Simulation summary

## Ag2SiTe4 in I-42m
r2SCAN+rVV10 results
N(EF) including spin-orbit coupling: 0.59 per eV per atom

## CaLa2Mg in P4/mmm
r2SCAN results
occupation n_5d per La atom: 2.7
band center ε_5d − EF of occupied La states: -0.92 eV
occupation n_4f per La atom: 0.1
band center ε_4f − EF of occupied La states: -0.57 eV